First-principles data

Heusler Ag2InLi, uniaxially strained by +1% along [111] by SCAN -> average DOS within approximately ±0.2 eV of the Fermi level 0.268 states/eV per atom, average Fermi velocity 12.90 10⁵ m/s
AlKO6Ru2 (Imm2), (001)-plane biaxial strain: -1% by WC (remark: doubtful: the average over energy may be far from the value at the Fermi level itself, and can even change the other way) -> average DOS within approximately ±0.2 eV of the Fermi level 0.601 states/eV per atom
CrAs (chromium monoarsenide) (P63/mmc) by DFT (LDA) -> average DOS within approximately ±0.2 eV of the Fermi level 0.596 states/eV per atom, average Fermi velocity 4.372 10⁵ m/s, near-E_F spin polarization 33.80 %, maximum site-projected spin moment 2.780 μ_B; vs observed: CrAs (phase not stated): ordered moment 1.7 μB (for Cr, helimagnetic, ambient pressure, neutron diffraction)
NbSi2Ta (Pmm2) by DFT-r2SCAN -> average DOS within approximately ±0.2 eV of the Fermi level 0.344 states/eV per atom, average Fermi velocity 6.826 10⁵ m/s